TaW2Mo (space group F-43m), (110) surface, 6.7 Å film; DFT-r2SCAN; work function Φ 4.77 eV
In2Pd3Sb, thin (110)-oriented layer, thickness ≈ 12 Å, indices referred to the ordered cell, Ga substituted for the outermost In; DFT-HSE06; computed bandgap 0.00 eV
Pd4Te (space group Fdd2), (010) surface, 13.2 Å film; DFT-r2SCAN; density of electronic states g(E) within roughly 0.2 eV on either side of the Fermi level 0.626 states/eV per atom
TaScCa2O6 (space group Fm-3m, cubic); DFT-PBEsol; one-third of the trace of the high-frequency dielectric tensor 4.792; static refractive index n(0) averaged over directions 2.189; ne − no 0.000
Ti4Mo3 (space group C2/m), (110) surface, 8.0 Å film; HSEsol; density of electronic states g(E) within roughly 0.2 eV on either side of the Fermi level 0.783 states/eV per atom
W5Ta2 (0001) surface (space group R-3m, rhombohedral), slab thickness = 12.9 Å; DFT (LDA); work function Φ 4.42 eV
PdPt2RhSc4 (space group R-3m, rhombohedral); DFT-r2SCAN; unit cell dimension a 4.619 Å; c lattice constant 22.64 Å
WC-type HfS (11-20) surface, slab thickness = 8.4 Å; MACE-MPA-0 (machine-learned potential); specific surface energy 1.25 J/m^2
CrS2 (space group R3m, rhombohedral), neutral V_Cr, calculated in a cell of 48 atoms; rVV10 (remark: doubtful: the moment doesn't fit the electron count, so bands are partly filled on this k-mesh); net spin magnetic moment per cell 4.141 μ_B; maximum spin magnetic moment on a single atom 0.652 μ_B
ZnIr2Cr (110) surface (space group P4/mmm, tetragonal), slab thickness = 9.6 Å; DFT-HSE06; computed bandgap 0.00 eV
SnPb4Se5 (100) surface (space group C2/m, monoclinic), slab thickness = 6.2 Å; DFT-HSE06; computed bandgap 0.84 eV
GaPtZr4 (space group P4/mcc, tetragonal); PET-OMat-S (machine-learned potential); shear modulus (VRH average) 36.42 GPa; Young's modulus (Voigt–Reuss–Hill average) 98.50 GPa; elastic constant C11 161.4 GPa; elastic constant C12 97.47 GPa; elastic constant C13 71.95 GPa; elastic constant C33 194.4 GPa